Calculated properties

Task: estimate the SevenNet-l3i5 (machine-learned potential) result for Pd4RhCa5 (P4/mmm).
Answer: atomic volume 22 Å^3/atom

Task: estimate the r2SCAN+D3(BJ) result for AlGaInTe3 (Cm).
Answer: atomic volume 33 Å^3/atom

Q: What does r²SCAN give for β-Ca3N2?
A: The atomic volume is 18 Å^3/atom.

Q: What does PET-MAD-S 1.6+D3(BJ) (machine-learned potential) give for LaHI2 (Cmcm)?
A: The atomic volume is 30 Å^3/atom.